At the PBEsol level, Al₃GaN₂AsP [Cm] shows an atomic volume of 15.4 Å³/atom.
At the r2SCAN level, Rb₂BaPtO₄ [I4̄m2] (lattice fixed to that of K₂BaPtO₄) shows a lowest optical-branch frequency at the BZ center (negative for an imaginary mode) of 45.91 1/cm.
At the BEEF-vdW level, Sr₂Pd₃ [Immm] shows a formation energy per atom of -0.65 eV/atom.
At the LDA level, PtCu [P6₃/mmc] shows a calculated energy gap of 0.00 eV.
According to HSE06, Ru₃Zn₂Si [Cmmm] (lattice fixed to that of Ru₃Al₂Si) has a near-Fermi-level density of states (DOS, window half-width ≈ 0.2 eV) of 0.691 states/eV per atom.
According to LDA, HgMg₃Te₃Se [R3m] (remark: doubtful: it includes the strain energy of another functional's geometry) has an enthalpy of mixing ΔH_mix from the P4̄3m end members HgMg₃Se₄ and HgMg₃Te₄ of 9.416 meV/atom.
According to PET-OMat-S (machine-learned potential), Pd₄Se [P4̄2₁c] ((001) plane strained biaxially by -2%) has a strain energy E_s of 5.235 meV/atom and a mean biaxial stress (tension positive) of -2.414 GPa.
According to HLE16, Sr2STe [R-3m] (on the lattice of Ca2STe) has a calculated minimum direct band gap of 3.074 eV.